When the (11-20) surface of YCuP (space group P-6m2) (7.8 Å film) is calculated with r2SCAN+SOC, the DOS near EF (about ±0.2 eV) is 0.675 states/eV per atom.
When Ge-site Ga (site 1 of 8) in Y4FeGe8 (space group Pmm2, orthorhombic) (1 of 16 replaced) is calculated with r2SCAN, the DOS near EF (about ±0.4 eV) is 0.420 states/eV per atom, the spin polarization near the Fermi level is -19.96 % and the maximum spin magnetic moment on a single atom is 2.212 Bohr magnetons.